Relaxed structures from a DFT study of the reaction CH3CH2OH* + Cl* → CH3CH2O* + HCl* on Ir(111) precovered with 7.8 Cl per nm²

They can include metastable forms and reference structures, such as a clean host or a free molecule. Learned potentials proposed many of the starting structures, and made any amorphous part.

A slab (Cl8Ir96), relaxed in rev-vdW-DF2 with the first 64 atoms held:
104
Lattice="10.9144 0 0 -5.4572 9.4522 0 0 0 30" pbc="T T F"
Ir 1.364 0.788 6
Ir 4.093 0.788 6
Ir 6.822 0.788 6
Ir 9.55 0.788 6
Ir 0 3.151 6
Ir 2.729 3.151 6
Ir 5.457 3.151 6
Ir 8.186 3.151 6
Ir -1.364 5.514 6
Ir 1.364 5.514 6
Ir 4.093 5.514 6
Ir 6.822 5.514 6
Ir -2.729 7.877 6
Ir 0 7.877 6
Ir 2.729 7.877 6
Ir 5.457 7.877 6
Ir 0 0 8.228
Ir 2.729 0 8.228
Ir 5.457 0 8.228
Ir 8.186 0 8.228
Ir -1.364 2.363 8.228
Ir 1.364 2.363 8.228
Ir 4.093 2.363 8.228
Ir 6.822 2.363 8.228
Ir -2.729 4.726 8.228
Ir 0 4.726 8.228
Ir 2.729 4.726 8.228
Ir 5.457 4.726 8.228
Ir -4.093 7.089 8.228
Ir -1.364 7.089 8.228
Ir 1.364 7.089 8.228
Ir 4.093 7.089 8.228
Ir 0 1.575 10.456
Ir 2.729 1.575 10.456
Ir 5.457 1.575 10.456
Ir 8.186 1.575 10.456
Ir -1.364 3.938 10.456
Ir 1.364 3.938 10.456
Ir 4.093 3.938 10.456
Ir 6.822 3.938 10.456
Ir -2.729 6.301 10.456
Ir 0 6.301 10.456
Ir 2.729 6.301 10.456
Ir 5.457 6.301 10.456
Ir -4.093 8.665 10.456
Ir -1.364 8.665 10.456
Ir 1.364 8.665 10.456
Ir 4.093 8.665 10.456
Ir 1.364 0.788 12.684
Ir 4.093 0.788 12.684
Ir 6.822 0.788 12.684
Ir 9.55 0.788 12.684
Ir 0 3.151 12.684
Ir 2.729 3.151 12.684
Ir 5.457 3.151 12.684
Ir 8.186 3.151 12.684
Ir -1.364 5.514 12.684
Ir 1.364 5.514 12.684
Ir 4.093 5.514 12.684
Ir 6.822 5.514 12.684
Ir -2.729 7.877 12.684
Ir 0 7.877 12.684
Ir 2.729 7.877 12.684
Ir 5.457 7.877 12.684
Ir 0.007 0.001 14.925
Ir 5.456 0.002 14.929
Ir -1.355 2.363 14.926
Ir 1.36 2.355 14.904
Ir 4.104 2.357 14.899
Ir 6.82 2.363 14.929
Ir -2.725 4.72 14.87
Ir 2.733 4.734 14.904
Ir -4.093 7.089 14.866
Ir -1.358 7.089 14.87
Ir 1.369 7.082 14.926
Ir 4.096 7.083 14.925
Ir 2.733 9.45 14.852
Ir 2.733 0.002 14.969
Ir 0.009 4.721 14.961
Ir 5.457 4.721 14.969
Ir 8.193 1.551 17.046
Ir -2.72 6.297 17.006
Ir 1.389 8.671 17.045
Ir 4.082 8.671 17.042
Ir 2.736 1.54 17.084
Ir 5.463 1.572 17.145
Ir -1.366 3.954 17.105
Ir 1.343 3.951 17.078
Ir 4.127 3.95 17.085
Ir 6.838 3.954 17.111
Ir -0.014 6.294 17.106
Ir 5.487 6.295 17.105
Ir -4.072 8.641 17.106
Ir -1.369 8.643 17.111
Ir 0.011 1.571 17.159
Ir 2.738 6.294 17.159
Cl 2.732 3.148 18.948
Cl 2.74 9.446 18.983
Cl 8.197 4.025 19.142
Cl -0.747 7.431 19.142
Cl 6.226 7.433 19.14
Cl 0.012 1.574 19.478
Cl 5.462 1.573 19.466
Cl 2.737 6.291 19.478
